a free-standing (10-10) film of 6 cation layers cut from wurtzite (P63mc) ZnO (at +2% biaxial strain, bare) was studied in r²SCAN+rVV10 (remark: not checked against measurements), where its xx component of the bulk stress tensor at equal strain (x along the 3.29 Å in-plane cell vector, positive for tension) equals 3.39 GPa, its in-plane normal stress of the equally strained bulk transverse to the 3.29 Å lattice vector (positive in tension) equals 4.12 GPa, its absolute in-plane shear stress of the equally strained bulk along the 3.29 Å lattice vector equals 0.01 GPa, its surface stress along the 3.29 Å cell edge (tensile positive) equals -1.30 N/m, its surface stress perpendicular to the 3.29 Å cell edge (tensile positive) equals -1.18 N/m and its shear surface stress abs(f12) (axis 1 along the 3.29 Å lattice vector) equals 0.00 N/m.